DFT results

When interstitial O at the (10 -6 -4 1)/(8 -6 -2 -9) asymmetric grain boundary (70°) of hcp Ru (site no. 115 of 137 in order of increasing energy from a machine-learning potential, 0.99 solutes per nm²) is calculated with LAK + Landauer transport (remark: the same calculation in r2SCAN missed its lab check on pure metals' clean boundaries), the change in specific resistance relative to the clean grain boundary is 0.071 fΩ m², the Sharvin-corrected specific resistance is 0.836 fΩ m², the mean electron reflectance with the (10 -6 -4 1) grain as the incident side is 54.1 %, the mean electron reflectance with the (8 -6 -2 -9) grain as the incident side is 59.6 % and the Landauer conductance divided by cross-sectional area is 0.6809 ×10¹⁵ S/m². We ran optB88-vdW//rev-vdW-DF2 on the reaction 21 NiSi(s) + NiCp2(g) → 11 Ni2Si(s) + 10 SiC(s) + 5 H2(g) (remark: this method missed its lab check, putting depositions too far uphill) and found that its reaction energy (electronic) is -5.91 eV, its Gibbs reaction energy at 200 °C, all gases at 1 bar each is -8.59 eV, its Gibbs reaction energy at 300 °C, all gases at 1 bar each is -8.95 eV and its Gibbs reaction energy at 400 °C, all gases at 1 bar each is -9.29 eV. We ran transition-state theory on r2SCAN+rVV10 on the etch step (*O)3SiH + HCl(g) → (*O)3SiCl + H2(g) (HCl replacing H) on α-cristobalite SiO2(101) with 4.9 single silanols per nm² (1.63 nm² cell) (remark: this method missed its lab check on barriers) and found that its log₁₀[r(1 Torr, 25 °C)/s⁻¹] for reaction from the gas phase (r per free site) is -18.6, its log₁₀[r(1 Torr, 250 °C)/s⁻¹] for reaction from the gas phase (r per free site) is -9.5, its log₁₀[r(1 Torr, 600 °C)/s⁻¹] for reaction from the gas phase (r per free site) is -4.6, its base-10 logarithm of the first-order rate constant in s⁻¹ for reaction of the adsorbed reactant at 25 °C is -16.4, its base-10 logarithm of the first-order rate constant in s⁻¹ for reaction of the adsorbed reactant at 250 °C is -4.1 and its base-10 logarithm of the first-order rate constant in s⁻¹ for reaction of the adsorbed reactant at 600 °C is 2.5. When an N atom (bonded to 2 C and Zr, and to Hf of the surface; one of 2 alike) of intact adsorbed Zr(NMe2)4 on hydroxylated (-111) surface of monoclinic HfO2 with 2.3 terminal and 2.3 bridging OH groups per nm² (adsorbed at a surface density of 0.76 × 10¹⁴ per cm²) is calculated with PBEsol ΔSCF on r2SCAN+rVV10 geometries (remark: its lab check passed, but had no case like this; at best metastable, as a reacted form is lower), the binding energy Eb of the nitrogen 1s level with respect to the vacuum level of the surface without adsorbates (calibrated to one measured line) is 402.93 eV. We ran r2SCAN+rVV10 on a zero-bias MIM junction of FE Hf0.5Zr0.5O2(111) (Pca2_1) with Ru(0001) on both sides (6 cation planes thick, ordered alloy, at +1% biaxial strain, hcp Ru strained to fit the film, abrupt single-domain model, polarization counted from cubic fluorite, planes counted from the interface that the polarization points away from) (remark: not checked against measurements) and found that its polar cation–anion offset (out of plane, cation plane no. 1) is 0.15 Å, its polar cation–anion offset (out of plane, cation plane no. 2) is 0.18 Å, its polar cation–anion offset (out of plane, cation plane no. 3) is 0.17 Å, its polar cation–anion offset (out of plane, cation plane no. 4) is 0.17 Å, its polar cation–anion offset (out of plane, cation plane no. 5) is 0.17 Å and its polar cation–anion offset (out of plane, cation plane no. 6) is 0.22 Å. When one NH3 molecule in FSG (SiOF) with 7 at.% F (modeled as Si36F8O68) is calculated with rev-vdW-DF2 on r2SCAN+rVV10 geometries (remark: not checked against measurements; the glass is a bond-switching model), the median lowest-site insertion energy E_ins (5 cells, free-gas reference, negative = bound) is -0.53 eV. We ran r²SCAN on the tantalum nitride TaN in P-6m2, #187 (WC-type structure, in hydrostatic tension) and found that its hydrostatic stress per unit linear strain (3B, three times the bulk modulus) is 1083 GPa. When gaseous CoCl2(OH) (name: dichloro(hydroxo)cobalt) is calculated with r2SCAN-D4//ωB97X-D3(BJ) (remark: not checked against measurements), the VIE is 10.39 eV, the AIE (cation rearranges) is 11.32 eV, the vertical electron affinity is 2.91 eV and the electron affinity (adiabatic) is 3.17 eV. When the aqueous cleavage of the Hf-N bond of Hf(NH2)3-NHHf(NH2)3 (a cluster model of a nitrogen-rich nitride of Hf) by HCl (3 additional explicit water molecules, 1 M preassociated etchant, incoming ligand binds to the metal first) is calculated with ωB97M-V/SMD//B3LYP-D4 (remark: this method missed its lab check; includes the metal's uptake of water; the metal may hold too few waters; forms with a further bridge, which can be much lower, were left out), the electronic energy change on forming the reactant complex from the isolated reactants is -544.7 kJ/mol, the electronic energy of the uncleaved intermediate with a new non-water group attached to the metal, relative to the sum of the isolated reactant energies is -572.9 kJ/mol and the E_elec(PC) rel. to isolated reactants is -516.1 kJ/mol. When the reaction Rh(acac)2* → Rh(CH3C(O)CC(CH3)O)(acac)* + H* on Al/Rh-terminated RhAl(110) (acac: acetylacetonate) is calculated with optB88-vdW//rev-vdW-DF2 (remark: the same calculation in rev-vdW-DF2 missed its lab check; the barrier may be far too high, as the path may not begin at the reactant's lowest pose), the forward activation barrier from the adsorbed reactant is 0.86 eV. We ran rev-vdW-DF2 on the reaction CH2C(C)NC* → CH2CC* + CN* on Co/Si-terminated CoSi(100) (remark: this method missed its lab check) and found that its forward activation barrier from the adsorbed reactant is 1.02 eV. When NH2 adsorbed on Si0.5Ge0.5(100)-(2×1), with one H on each dimer atom (coverage 0.82 per nm², intact) is calculated with r2SCAN+rVV10 (remark: one random arrangement of the alloy; a bond of the surface opens), the net QTAIM charge of the adsorbate is -0.80 e, the ΔE_vac on adsorption is -0.17 eV and the adsorbate spin magnetic moment from Hirshfeld partitioning (absolute value) is 0.07 μ_B. We ran HSE06 on r2SCAN+rVV10 geometries on molybdenum-doped tetragonal ZrO2 (P42/nmc), 6.25% of cation sites occupied by Mo, with compensating vacancies on 3.12% of cation sites (fully relaxed, single Zr29Mo2O64 SQS) (remark: not checked against measurements) and found that its theoretical band-gap energy (counting any defect levels) is 3.49 eV. We ran ωB97M-V//ωB97X-D3(BJ) on the gas-phase dissociation Si(SiMe3)F2⁻ → SiF2⁻ + SiMe3 (remark: not checked against measurements) and found that its ΔE_diss(0 K) is 2.70 eV. We ran r2SCAN ΔSCF on r2SCAN+rVV10 geometries on a Ga atom (bonded to 3 C, and to 3 Mo of the surface) of intact adsorbed GaEt3 on bare (110)-oriented molybdenum surface (adsorbed at a surface density of 0.89 × 10¹⁴ per cm²) (remark: not checked against measurements; at best metastable, as a reacted form is lower) and found that its core-level Ga 2p3/2 binding-energy shift (relative to Ga bonded to 3 C in gaseous GaEt3, after adding the adsorbate-free surface's work function) is -2.12 eV, its initial-state part of the Ga 2p3/2 shift (relative to Ga bonded to 3 C in gaseous GaEt3, after adding the adsorbate-free surface's work function) is 0.83 eV and its final-state (screening) part of the Ga 2p3/2 shift (relative to Ga bonded to 3 C in gaseous GaEt3, after adding the adsorbate-free surface's work function) is -2.95 eV. When (benzene)(1,3-cyclohexadiene)ruthenium adsorbed on amorphous WO3 with 4.1 OH per nm² (a model of tungsten's native oxide) (1.46 nm² cell, gas at 10 Pa) is calculated with transition-state theory on rev-vdW-DF2//r2SCAN+rVV10 (remark: not checked against measurements; one patch of a glass that a learned potential made), the log10(equilibrium coverage) of the molecularly adsorbed species at 250 °C, as a fraction of sites and with reactions neglected is -6.9. When substitutional Ge on the Se site in freestanding 1T-PtSe2 monolayer is calculated with rev-vdW-DF2 (remark: an unsure charge correction; such values missed their lab check), the (-/2-) double acceptor level above the valence band is 2.00 eV, the (-/2-) double acceptor level below the conduction band is -0.69 eV and the vacuum-referenced (-1/-2) charge transition level is -3.87 eV. When an O atom (bonded to 2 In and 1 Ga; 3.94 Å from the defect) at interstitial H (charge -1; as H on metal; nearest metals Zn at 1.7 Å, Ga at 1.7 Å, Zn at 2.8 Å, Zn at 2.9 Å and Ga at 3.1 Å) in amorphous 5:1:3 indium-gallium-zinc oxide is calculated with HSE06 on r2SCAN geometries (remark: such values missed their lab check; a learned potential made the glass; usually not the lowest form at this charge; includes a lasting rearrangement of the glass), the ¹⁷O QCC (C_Q) is 6.16 MHz. We ran ωB97M-V/C-PCM//B3LYP-D4 on the wet-chemical oxidation of silicon by an aqueous HF/H2O2 mixture as modeled at the Si-Si bond of the Si(SiH3)2(OH)-SiH3 cluster (1 mol dm⁻³ preassociated etchant, 3 further water molecules treated explicitly, oxidation in one elementary step) (remark: this method missed its lab check) and found that its Gibbs free energy of the reactant complex relative to the separated reactants at 25 °C is 21.5 kJ/mol, its Gibbs energy of the transition state relative to the separated reactants (2 Si-O bonds form, Si-Si breaks, O-O breaks and 3 H transfers, 25 °C) is 109.5 kJ/mol and its Gibbs free energy of the product complex relative to the separated reactants at 25 °C is -507.4 kJ/mol. When a freestanding (001) thin film (t = 1.71 nm) of tantalum phosphide TaP in I4_1md, #109 (at 300 K, transport along the less conducting in-plane <100> axis, 12 atomic planes, top and bottom surfaces differ, upper one terminated by Ta) is calculated with PBEsol on rescaled r2SCAN geometries (remark: not checked against measurements; functionals differ widely on its moments), the ballistic electrical conductance per unit width with a rigid -0.2 eV shift of the Fermi level is 10.3 G₀/nm, the ballistic electrical conductance per unit width with a rigid -0.1 eV shift of the Fermi level is 9.96 G₀/nm, the ballistic electrical conductance per unit width with a rigid +0.1 eV shift of the Fermi level is 7.18 G₀/nm and the ballistic electrical conductance per unit width with a rigid +0.2 eV shift of the Fermi level is 5.83 G₀/nm. We ran r2SCAN+rVV10 on antipolar Pbca-Hf0.5Zr0.5O2 with 6.25% of the host cations replaced by yttrium and 1.56% of the oxygen sites left vacant to compensate (in-plane lattice fixed to the polar phase's (111) plane at +1% biaxial strain, most stable orientation of this phase, one Hf15Zr15Y2O63 special quasirandom structure) (remark: not checked against measurements) and found that its shortest lattice parameter of the pseudocubic cell is 5.056 Å, its bpc (apc ≤ bpc ≤ cpc) is 5.114 Å and its largest of the three pseudocubic cell lengths is 5.271 Å. We ran PBEsol ΔSCF on r2SCAN+rVV10 geometries on a Ru atom (bonded to 8 C) of intact adsorbed RuCpEt(CO)2 on amorphous Al2O3 with 7.2 OH per nm² (coverage 0.90 per nm²) (remark: its lab check passed, but had no case like this; one small patch, and a learned potential made the glass; the surface is metastable, as it has a lower form; its calibration, in a metal, may not carry over; less sure for a transition metal in a compound) and found that its binding energy Eb of the ruthenium 3d5/2 level with respect to the vacuum level of the surface without adsorbates (calibrated to one measured line) is 286.97 eV. We ran r2SCAN with a full core hole on an O atom (of a hydroxyl; neighbours Ga at 1.90 Å (which has 4 O), Ga at 1.97 Å (5 O); H at 0.971 Å; 0.97 Å from the defect) at interstitial H (charge +1; as a hydroxyl; nearest metals Ga at 2.4 Å, Ga at 2.4 Å, Zn at 2.4 Å, Ga at 2.7 Å and Zn at 2.8 Å) in amorphous 1:2:1 indium-gallium-zinc oxide (spectral broadening 1 eV, measured ZnO peak used as the energy calibration standard) (remark: not checked against measurements; a learned potential made the glass) and found that its O K-edge peak absorption cross section (single peak) is 1.70 Mb. We ran binary-encounter-Bethe (BEB) theory on Hartree-Fock orbitals with an ωB97M-V threshold on gaseous SiMe2(OMe)2 (name: dimethoxydimethylsilane) (remark: not checked against measurements) and found that its total ionisation cross section σ_ion for 12 eV electrons is 0.228 Å², its total ionisation cross section σ_ion for 15 eV electrons is 1.25 Å², its total ionisation cross section σ_ion for 20 eV electrons is 4.69 Å², its total ionisation cross section σ_ion for 30 eV electrons is 10.3 Å², its total ionisation cross section σ_ion for 50 eV electrons is 15.3 Å² and its total ionisation cross section σ_ion for 70 eV electrons is 16.7 Å². We ran HSE on a silicon vacancy defect in 4H-SiC (4H polytype, charge -2, spin 1, on the quasi-cubic site of Si, about Cs symmetry, nucleus: C with 4 Si at 1.87 to 1.91 Å, 2.95 Å from the atom with the most spin, mean of 2 alike) (remark: not fully relaxed) and found that its smallest-magnitude principal value of the ¹³C hyperfine tensor is 7.67 MHz, its ¹³C hyperfine principal value A2 (intermediate in magnitude) is 7.73 MHz, its largest-magnitude principal value of the ¹³C hyperfine tensor is 13.0 MHz and its core-polarization correction to the ¹³C Fermi-contact hyperfine coupling is -1.64 MHz. When the elementary step Ti(NH3)F2* → Ti(NH3)F* + F* at the N/Ti-terminated (100) surface of TiN is calculated with r2SCAN+rVV10//rev-vdW-DF2 (remark: this method puts whole depositions too far uphill), the ΔEr (each adsorbed species calculated separately) is 1.43 eV. We ran CCSD(T)//ωB97X-D3(BJ) on the gas-phase dissociative ionization e⁻ + GaMe(nBu) → Ga(nBu) + CH3⁺ + 2 e⁻ (remark: not checked against measurements) and found that its thermodynamic threshold energy at 0 K is 11.23 eV. We ran HSE06 at r2SCAN's lattice on a fluorine–vacancy defect pair (F_O–Vac_O) in HfSiO4 in I4_1/amd, #141 (charge +1, C1 symmetry, atom: the defect's F, with 1 Si and 2 Hf as neighbours) and found that its Einstein wavenumber ν̃_E in the stiffest direction with the remaining atoms held fixed is 452 cm⁻¹. When an ordered monolayer of the alkene C4H8 (Ge-H* + R-CH=CH2 → Ge-CH2CH2R*, R = ethyl) on (2×1) phase of H on Ge(100) with all dimers doubly occupied (one H per dimer atom) (coverage 3.13 molecules nm⁻², 1 per surface cell) is calculated with BEEF-vdW on rev-vdW-DF2 geometries (remark: not checked against measurements), the ΔE_rxn per molecule (vs uncoated surface + gas, negative if favourable) is -1.24 eV. We ran ωB97M-V//ωB97X-D3(BJ) on the gas-phase dissociative ionization e⁻ + Mg(OEt) → Mg⁺ + OEt + 2 e⁻ (remark: not checked against measurements; a structure keeps a stray imaginary mode) and found that its thermodynamic threshold energy at 0 K is 9.89 eV. We ran ωB97X-D3(BJ) on gaseous CoOF2⁻ (quintet, anion of: difluorooxocobalt) and found that its charge on the Co atom from Hirshfeld population analysis (HPA) is 0.33 e, its charge on the O atom from Hirshfeld population analysis (HPA) is -0.49 e, its Hirshfeld charge per F atom is -0.42 e, its Hirshfeld spin population on the Co atom is 2.91, its Hirshfeld spin population on the O atom is 0.82 and its unpaired spin population on each fluorine from Hirshfeld analysis is 0.14. We ran ωB97X-D3(BJ) on the gas-phase silylation Ni(acac)2 + SiH4 → Ni(SiH3)(acac) + Hacac (Hacac: acetylacetone (enol), acac: acetylacetonate) and found that its d(Ni–Si) of the new bond in the first product is 2.33 Å, its Mayer bond index for the Ni-Si bond formed in the first product is 0.97, its Hirshfeld atomic charge of nickel in product 1 is 0.29 e, its new H–O bond length in the second product is 1.01 Å and its H–O Mayer bond order in the second product (new bond) is 0.86.